Computed values

When Cl substituting for O (site 1 of 2) in Sr2AlNbO6 (space group I4/m) (1 in 24) is calculated with r2SCAN meta-GGA (remark: doubtful), the substitution energy is 5.10 eV.

When Ga_Cd (site 1 of 3) in ordered Cd0.6Hg0.2Zn0.2S (space group #1) (1 in 9) is calculated with HSE06 hybrid DFT (remark: doubtful: it includes the strain energy of another functional's geometry), the substitution energy is 0.93 eV.

When Cr_Pb (6-fold site) in minium (trilead tetraoxide) (1 in 12) is calculated with r²SCAN+rVV10, the substitution energy is -2.93 eV.

When Cl substituting for C (site 2 of 2) in Ti5C4N (space group R-3m) (1 in 16) is calculated with r2SCAN meta-GGA, the substitution energy is 1.20 eV.

We ran r²SCAN+rVV10 on Ta_Mo (next to 3 S and 3 Se) in WMo2S3Se3 (space group #156) (1 in 8) and found that its substitution energy is -0.57 eV.

When Sb_Si (4-fold site) in Ca2Rh4AlSi3 (space group #21) (1 in 9) is calculated with optB88-vdW (remark: doubtful: it includes the strain energy of another functional's geometry), the substitution energy is 0.80 eV.

When Ru substituting for Zr in orthorhombic CaZrO3 (space group Pnma) (1 in 8) is calculated with DFT-LDA (remark: doubtful: it includes the strain energy of another functional's geometry), the substitution energy is 7.99 eV.

When Sn_Ga in BaAu2GaGe (space group #67) (1 in 6) is calculated with SG4 (remark: doubtful: it includes the strain energy of another functional's geometry), the substitution energy is -0.13 eV.

When Sn_Al in Hf2PdAl3 (space group #194) (1 in 18) is calculated with HSE06 hybrid DFT, the substitution energy is 0.63 eV.

We ran r²SCAN+rVV10 on Ni substituting for Co in Sc3CoIn (space group P63/mmc) (1 in 6) and found that its substitution energy is -0.41 eV.

When In_Nb in niobium(II) sulfide (space group #156) (1 in 18) is calculated with PET-OMAD-S (machine-learned potential), the substitution energy is 2.91 eV.

We ran r2SCAN meta-GGA on F_B in Ba2Pd6BAs (space group #166) (1 in 4) and found that its substitution energy is -2.04 eV.

When Sn_Zr in pyrochlore lanthanum zirconium oxide (1 in 8) is calculated with r²SCAN+rVV10, the substitution energy is 5.38 eV.

When Ti_Pd in face-centered cubic palladium (1 in 27) is calculated with HSE06 hybrid DFT, the substitution energy is -4.29 eV.

We ran MACE-MPA-0 (machine-learned potential) on Nb_Pt (11-fold site) in Pt2Ge (space group #157) (1 in 18) and found that its substitution energy is -0.30 eV.

We ran MACE-MPA-0 (machine-learned potential) on Re_Mo in ZrWMo2S8 (space group #187) (1 in 6) (remark: doubtful: it includes the strain energy of another functional's geometry) and found that its substitution energy is 1.26 eV.

When P substituting for As (site 2 of 3) in Ga3AlAs3Sb (space group R3m) (1 in 12) is calculated with r2SCAN meta-GGA, the substitution energy is 0.01 eV.

When Sb_Ti in KLaTi2O6 (space group #123) (1 in 8) is calculated with r2SCAN meta-GGA (remark: doubtful: two programs disagree under PBEsol), the substitution energy is 6.46 eV.

We ran HSE06 hybrid DFT on Cu substituting for Mg (14-fold site) in Mg2Au4AgZn (space group P4/mmm) (1 in 8) and found that its substitution energy is 1.37 eV.

We ran HSE06 hybrid DFT on Sn_Sb in Mo5Sb4 (space group #87) (1 in 12) (remark: doubtful: it includes the strain energy of another functional's geometry) and found that its substitution energy is 0.24 eV.

When Ga_Zn in Ni3ZnC (space group #221) (1 in 8) is calculated with PET-OMAD-S (machine-learned potential), the substitution energy is -0.22 eV.

When Nb_Si in B20 nickel monosilicide (space group #198) (1 in 16) is calculated with PET-OMAD-S (machine-learned potential), the substitution energy is -0.11 eV.

When Re substituting for Mg in Mg2C3 (space group Pnnm) (1 in 16) is calculated with TM (remark: doubtful: it includes the strain energy of another functional's geometry), the substitution energy is 4.47 eV.

We ran r2SCAN meta-GGA on Pb_Ag (site 1 of 7) in Au3Ag7In2 (space group #156) (1 in 28) (remark: doubtful: the cells may differ in a second way, such as a distortion that only some of them made, so their differences needn't come from the stated change) and found that its substitution energy is 0.26 eV.

We ran DFT (PBEsol) on Sc_Cu in T′-lanthanum copper oxide (1 in 5) and found that its substitution energy is -5.47 eV.

When Si_In (site 1 of 3) in ordered In1.5Ga1.5BAs4 (space group #6) (1 in 6) is calculated with PET-OMat-S (machine-learned potential), the substitution energy is 0.64 eV.

We ran r2SCAN meta-GGA on Hg_Al (5-fold site) in Ca2Au4AgAl3 (space group #21) (1 in 9) and found that its substitution energy is 0.81 eV.

We ran r²SCAN+SOC on Ag_Pd (next to 4 Al and 8 Pd) in TaPd6Al (space group #123) (1 in 24) and found that its substitution energy is 0.92 eV.

We ran DFT (PBEsol) on Pt_Ag in PdAg3 (space group #194) (1 in 18) and found that its substitution energy is 0.21 eV.

We ran SOGGA on Pt_Pd (11-fold site) in Pd7SnGe2 (space group #69) (1 in 21) and found that its substitution energy is 0.13 eV.

When Bi_As in Sb2AsS2 (space group #12) (1 in 6) is calculated with r²SCAN+D3(BJ), the substitution energy is 0.27 eV.

We ran PET-OMat-S (machine-learned potential) on Ge_As in Pt5NiAs (space group #47) (1 in 4) and found that its substitution energy is -0.44 eV.